With r2SCAN+U, we obtain for Magnéli phase tetravanadium heptoxide a one-dimensional r.m.s. amplitude of vibration of vanadium atoms at 298 K of 0.060 Å and a one-dimensional r.m.s. amplitude of vibration of oxygen atoms at 298 K of 0.071 Å.
Calculations on N₂SeSr₄ [No. 63] with r2SCAN yield a one-dimensional r.m.s. amplitude of vibration of strontium atoms at 298 K of 0.104 Å, a one-dimensional r.m.s. amplitude of vibration of nitrogen atoms at 298 K of 0.115 Å and a one-dimensional r.m.s. amplitude of vibration of selenium atoms at 298 K of 0.107 Å.
With r2SCAN+rVV10, we obtain for Ba₂Bi₂OZn₂ [No. 194] a one-dimensional r.m.s. amplitude of vibration of barium atoms at 298 K of 0.106 Å, a one-dimensional r.m.s. amplitude of vibration of zinc atoms at 298 K of 0.107 Å, a one-dimensional r.m.s. amplitude of vibration of bismuth atoms at 298 K of 0.098 Å and a one-dimensional r.m.s. amplitude of vibration of oxygen atoms at 298 K of 0.106 Å.
Calculations on BBaF₃O [No. 14] with r2SCAN yield a one-dimensional r.m.s. amplitude of vibration of barium atoms at 298 K of 0.096 Å, a one-dimensional r.m.s. amplitude of vibration of boron atoms at 298 K of 0.089 Å, a one-dimensional r.m.s. amplitude of vibration of oxygen atoms at 298 K of 0.098 Å and a one-dimensional r.m.s. amplitude of vibration of fluorine atoms at 298 K of 0.119 Å.
With r2SCAN, we obtain for LiNbO3-type lithium osmate a one-dimensional r.m.s. amplitude of vibration of lithium atoms at 298 K of 0.116 Å, a one-dimensional r.m.s. amplitude of vibration of osmium atoms at 298 K of 0.047 Å and a one-dimensional r.m.s. amplitude of vibration of oxygen atoms at 298 K of 0.072 Å.
Calculations on wurtzite-derived MoN₄Zn₃ with r2SCAN yield a one-dimensional r.m.s. amplitude of vibration of zinc atoms at 298 K of 0.079 Å, a one-dimensional r.m.s. amplitude of vibration of molybdenum atoms at 298 K of 0.058 Å and a one-dimensional r.m.s. amplitude of vibration of nitrogen atoms at 298 K of 0.074 Å.
With r2SCAN, we obtain for O₆Ru₂Zn [No. 150] a one-dimensional r.m.s. amplitude of vibration of zinc atoms at 298 K of 0.072 Å, a one-dimensional r.m.s. amplitude of vibration of ruthenium atoms at 298 K of 0.050 Å and a one-dimensional r.m.s. amplitude of vibration of oxygen atoms at 298 K of 0.069 Å.
Calculations on Ba₂O₈Zr₃ [No. 12] with r2SCAN yield a one-dimensional r.m.s. amplitude of vibration of barium atoms at 298 K of 0.088 Å, a one-dimensional r.m.s. amplitude of vibration of zirconium atoms at 298 K of 0.075 Å and a one-dimensional r.m.s. amplitude of vibration of oxygen atoms at 298 K of 0.090 Å.
Calculations on T2-Al₂C₂Mg with r2SCAN yield a one-dimensional r.m.s. amplitude of vibration of magnesium atoms at 298 K of 0.088 Å, a one-dimensional r.m.s. amplitude of vibration of aluminum atoms at 298 K of 0.062 Å and a one-dimensional r.m.s. amplitude of vibration of carbon atoms at 298 K of 0.066 Å.
Calculations on FeMgO₁₀Ti₄ [No. 38] with r2SCAN+U yield a one-dimensional r.m.s. amplitude of vibration of magnesium atoms at 298 K of 0.073 Å, a one-dimensional r.m.s. amplitude of vibration of iron atoms at 298 K of 0.076 Å, a one-dimensional r.m.s. amplitude of vibration of titanium atoms at 298 K of 0.065 Å and a one-dimensional r.m.s. amplitude of vibration of oxygen atoms at 298 K of 0.080 Å.
Calculations on CuNi₃ [No. 221] with r2SCAN yield a one-dimensional r.m.s. amplitude of vibration of nickel atoms at 298 K of 0.067 Å and a one-dimensional r.m.s. amplitude of vibration of copper atoms at 298 K of 0.066 Å.
With r2SCAN+U+rVV10, we obtain for cesium manganese chloride [No. 166] a one-dimensional r.m.s. amplitude of vibration of cesium atoms at 298 K of 0.155 Å, a one-dimensional r.m.s. amplitude of vibration of manganese atoms at 298 K of 0.121 Å and a one-dimensional r.m.s. amplitude of vibration of chlorine atoms at 298 K of 0.141 Å.
Calculations on CuF₅Sc [No. 15] with r2SCAN yield a one-dimensional r.m.s. amplitude of vibration of copper atoms at 298 K of 0.089 Å, a one-dimensional r.m.s. amplitude of vibration of scandium atoms at 298 K of 0.076 Å and a one-dimensional r.m.s. amplitude of vibration of fluorine atoms at 298 K of 0.122 Å.
Calculations on LiAsF₆·3H₂O [No. 186] with r2SCAN+rVV10 yield a one-dimensional r.m.s. amplitude of vibration of lithium atoms at 298 K of 0.146 Å, a one-dimensional r.m.s. amplitude of vibration of hydrogen atoms at 298 K of 0.282 Å, a one-dimensional r.m.s. amplitude of vibration of arsenic atoms at 298 K of 0.139 Å, a one-dimensional r.m.s. amplitude of vibration of oxygen atoms at 298 K of 0.151 Å and a one-dimensional r.m.s. amplitude of vibration of fluorine atoms at 298 K of 0.190 Å.
With r2SCAN+rVV10, we obtain for chalcopyrite silver indium telluride a one-dimensional r.m.s. amplitude of vibration of silver atoms at 298 K of 0.186 Å, a one-dimensional r.m.s. amplitude of vibration of indium atoms at 298 K of 0.138 Å and a one-dimensional r.m.s. amplitude of vibration of tellurium atoms at 298 K of 0.138 Å.
With r2SCAN, we obtain for La3FeAlS7 [P63] a one-dimensional r.m.s. amplitude of vibration of lanthanum atoms at 298 K of 0.097 Å, a one-dimensional r.m.s. amplitude of vibration of iron atoms at 298 K of 0.108 Å, a one-dimensional r.m.s. amplitude of vibration of aluminum atoms at 298 K of 0.093 Å and a one-dimensional r.m.s. amplitude of vibration of sulfur atoms at 298 K of 0.098 Å.
Calculations on Y3TaO7 [P-1] with r2SCAN yield a one-dimensional r.m.s. amplitude of vibration of yttrium atoms at 298 K of 0.068 Å, a one-dimensional r.m.s. amplitude of vibration of tantalum atoms at 298 K of 0.058 Å and a one-dimensional r.m.s. amplitude of vibration of oxygen atoms at 298 K of 0.085 Å.
With r2SCAN, we obtain for SrCaSn2O6 [Pmc21] a one-dimensional r.m.s. amplitude of vibration of strontium atoms at 298 K of 0.077 Å, a one-dimensional r.m.s. amplitude of vibration of calcium atoms at 298 K of 0.087 Å, a one-dimensional r.m.s. amplitude of vibration of tin atoms at 298 K of 0.053 Å and a one-dimensional r.m.s. amplitude of vibration of oxygen atoms at 298 K of 0.084 Å.
Calculations on SrSeO4 [Cmcm] with r2SCAN yield a one-dimensional r.m.s. amplitude of vibration of strontium atoms at 298 K of 0.096 Å, a one-dimensional r.m.s. amplitude of vibration of selenium atoms at 298 K of 0.090 Å and a one-dimensional r.m.s. amplitude of vibration of oxygen atoms at 298 K of 0.128 Å.
Calculations on brownmillerite-type GaMnO₅Sr₂ with r2SCAN+U yield a one-dimensional r.m.s. amplitude of vibration of strontium atoms at 298 K of 0.079 Å, a one-dimensional r.m.s. amplitude of vibration of manganese atoms at 298 K of 0.077 Å, a one-dimensional r.m.s. amplitude of vibration of gallium atoms at 298 K of 0.071 Å and a one-dimensional r.m.s. amplitude of vibration of oxygen atoms at 298 K of 0.088 Å.
Calculations on yttrium fluorosulfide [No. 166] with r2SCAN yield a one-dimensional r.m.s. amplitude of vibration of yttrium atoms at 298 K of 0.084 Å, a one-dimensional r.m.s. amplitude of vibration of sulfur atoms at 298 K of 0.090 Å and a one-dimensional r.m.s. amplitude of vibration of fluorine atoms at 298 K of 0.110 Å.
With r2SCAN+rVV10, we obtain for As₂Br₁₂Cs₅ [No. 166] a one-dimensional r.m.s. amplitude of vibration of cesium atoms at 298 K of 0.187 Å, a one-dimensional r.m.s. amplitude of vibration of arsenic atoms at 298 K of 0.145 Å and a one-dimensional r.m.s. amplitude of vibration of bromine atoms at 298 K of 0.172 Å.
Calculations on wurtzite-derived Mg₂N₃Sb [No. 36] with r2SCAN yield a one-dimensional r.m.s. amplitude of vibration of magnesium atoms at 298 K of 0.076 Å, a one-dimensional r.m.s. amplitude of vibration of antimony atoms at 298 K of 0.060 Å and a one-dimensional r.m.s. amplitude of vibration of nitrogen atoms at 298 K of 0.074 Å.
With r2SCAN, we obtain for F₆PdZr [No. 148] a one-dimensional r.m.s. amplitude of vibration of palladium atoms at 298 K of 0.102 Å, a one-dimensional r.m.s. amplitude of vibration of zirconium atoms at 298 K of 0.101 Å and a one-dimensional r.m.s. amplitude of vibration of fluorine atoms at 298 K of 0.145 Å.